Computed values

crystal & symmetry & method & remark & result \\
\hline
As35Ga18In17MnSe & Pm, No. 6 & r2SCAN+rVV10 & - & decomposition energy ΔEd (compound minus competing phases) 29 meV/atom \\
SrTaF7 & P21/m & r2SCAN & - & decomposition energy ΔEd (compound minus competing phases) -102 meV/atom \\
Fe2GaB2 & I41/amd & r2SCAN & - & decomposition energy ΔEd (compound minus competing phases) 77 meV/atom \\
Sc6V24C25 & C2/m & r2SCAN & - & decomposition energy ΔEd (compound minus competing phases) 23 meV/atom; cohesive energy 6.58 eV per atom; density of states at the Fermi level 0.37 per eV per atom \\
Ag5CuPt3 & Cmcm, No. 63 & r2SCAN+rVV10 & with spin-orbit coupling & decomposition energy ΔEd (compound minus competing phases) 82 meV/atom \\
Bi3Mo4O16 & Cc, No. 9 & r2SCAN & - & decomposition energy ΔEd (compound minus competing phases) 41 meV/atom; density of states at the Fermi level 0.13 per eV per atom \\
N8ReSc3Ti4 & Cm, No. 8 & r2SCAN & with spin-orbit coupling & decomposition energy ΔEd (compound minus competing phases) 51 meV/atom \\
Ca2Ge4Zr3 & P41212, No. 92 & r2SCAN & - & decomposition energy ΔEd (compound minus competing phases) 48 meV/atom; density of states at the Fermi level 0.52 per eV per atom \\
LaO4Pa & I41/a, No. 88 & HSE06 & - & decomposition energy ΔEd (compound minus competing phases) 23 meV/atom \\
GdPaO4 & P4/mmm & r2SCAN & - & decomposition energy ΔEd (compound minus competing phases) 8 meV/atom \\
AsS3Sc3 & I4132, No. 214 & r2SCAN & - & decomposition energy ΔEd (compound minus competing phases) 15 meV/atom \\
Ba4IrO7 & P-1, No. 2 & r2SCAN & - & decomposition energy ΔEd (compound minus competing phases) 1 meV/atom \\